The Sc_Hf-V_O associate in monoclinic HfO2 (P2_1/c, #14) (charge +2, spin 1/2, on the O site with 3 Hf at a mean 2.08 Å, about C1 symmetry, nucleus: Sc with 6 O at 2.04 to 2.17 Å, part of the defect, 2.17 Å from the atom with the most spin) was studied in HSE06, where its integrated spin magnetization in the atom's Voronoi volume equals -0.009 electrons, its integrated s spin density inside the atomic PAW sphere equals -0.001 electrons, its net p-electron spin within the atom's projector augmented-wave sphere equals -0.001 electrons and its integrated d spin density inside the atomic PAW sphere equals -0.009 electrons.